Computed values

r2SCAN+DMFT at 600 K with a fixed double counting, paramagnetic gives MnMoC in Fdd2, No. 43 (double counting: fixed, bands: r2scan, kelvin: 600) an E_g (DMFT, paramagnetic) of 0.0 eV, a maximum persistent local magnetic moment along one axis in the paramagnetic state (DMFT) of 0.97 Bohr magnetons and a largest equal-time local moment along one axis in DMFT of 2.21 Bohr magnetons.